First-principles data

Task: estimate the MACE-MPA-0 (machine-learned potential) result for RhNb₈ (I4/mmm, #139).
Answer: volume 17.7 Å³/atom